Computed values

r2SCAN+rVV10 predicts that PbInF7 (P21) has an electron density-of-states effective mass of 0.47 m_e, an effective electron mass mn* in the direction of lowest mass of 0.43 m_e, an electron effective mass in the heaviest direction of 0.54 m_e, an interband spacing to the next-higher band at the electron band edge of 2.64 eV, a valence-band DOS effective mass of 13.17 m_e and a smallest principal effective mass of holes of 6.26 m_e.